DFT results

Within r²SCAN, a Bi_Co center in CoSi2 (space group Fm-3m) is found to have a Bader charge on Bi of -0.41 e, a local magnetic moment on Bi of 0 μB, an Ω_rel of 24.9 Å^3 and a d_min(Bi-Si) of 2.69 angstrom. Bi on Mo's site in amorphous Mo2C (mean over sites) was studied in r²SCAN (remark: a learned potential made the glass), where its Bader charge of Bi equals -0.14 e, its Bader volume of Bi equals 20.3 Å^3, its Bi magnetic moment equals 0 μB and its distance between Bi and the closest atom equals 2.72 angstrom.